{"compound": "Cu3AsS4", "space_group": "#215", "system": "Pd-on-Cu substitution, doped with 8.33% palladium", "method": "DFT-r2SCAN", "cell parameter a [Å]": 5.276, "doped-site bond distance d_avg, averaged over the 4 nearest neighbours [Å]": 2.349, "ΔV_atom/V_atom [%]": 0.984}
{"compound": "GaAlTeS", "space_group": "#156", "system": "Bi-on-Te substitution, 1 of 9 replaced", "method": "PBEsol+D3(BJ)", "remark": "doubtful: the moment doesn't fit the electron count, so bands are partly filled on this k-mesh", "net μ_spin per cell [Bohr magnetons]": 0.550, "largest local magnetic moment (spin contribution) [Bohr magnetons]": 0.072}